Simulation summary

| Compound | Space group | Case | Theory | Result |
|---|---|---|---|---|
| Zr3CN2 | P21/m | - | r²SCAN | N(E) within ~0.4 eV of EF 0.277 states/eV per atom |
| α-Ga2O3 (0001) | R-3c | t_film = 6.7 Å | revPBE | IP 7.05 eV |
| Zr2Ge2SeS | P4mm | neutral Ge-on-Zr antisite defect (next to 4 Ge, 4 S and 1 Se), 24 atoms per supercell | LDA | N(E) within ~0.4 eV of EF 0.165 states/eV per atom |
| Na2HCl | - | thin (11-20)-oriented layer, approx. thickness: 7 Å, orientation: {110} (parent cubic basis), substitution: I for outermost Cl | SCAN | IP 5.55 eV |